{"formula": "Sc3CuAl3Si2", "sg": "P-62m", "xc": "PBEsol", "lowest optical phonon at the zone centre (negative if imaginary) [cm⁻¹]": 155.1, "resistivity from phonons at 300 K (in the basal plane) [μΩ cm]": 25.67, "resistivity from phonons at 300 K (along c) [μΩ cm]": 52.07, "electron-phonon coupling constant λ": 0.357, "electrons' mean free path at 300 K [nm]": 6.079}
{"formula": "CrB-type VB", "sg": "#63", "case": "ε_biax = +1.2% in the (100) plane", "xc": "r²SCAN", "longest distance from B to its first shell of neighbours [Å]": 1.803, "strain normal to the (100) plane [%]": -0.606}
{"formula": "ordered Mg0.5Zn0.5SiP2", "sg": "#82", "xc": "PBEsol", "volume [Å³/atom]": 19.7}
{"formula": "MgSn", "sg": "#221", "case": "lattice parameters set to InSn values", "xc": "HSE06", "density of states within about 0.2 eV of the Fermi level [states/eV per atom]": 0.441}
{"formula": "GaAl5SbAs5", "sg": "P3m1", "xc": "evGW0@r2SCAN", "computed smallest direct gap [eV]": 1.407}
{"formula": "cubic CaSiO3 perovskite", "sg": "#221", "case": "ε_biax = +4.5% in the (110) plane", "xc": "optPBE-vdW", "energy relative to the unstrained cell [meV/atom]": 53.51, "mean in-plane stress, positive in tension [GPa]": 18.99}
{"formula": "TaPt2S3Se3", "sg": "#156", "case": "uniaxially strained by -2.4% along [1-100], zero transverse strain", "xc": "LDA", "density of states within about 0.2 eV of the Fermi level [states/eV per atom]": 0.253}
{"formula": "TlErTe2", "sg": "R-3m", "xc": "r²SCAN", "remark": "not the ground state; doubtful: the cell isn't fully relaxed", "formation energy [eV/atom]": -1.38}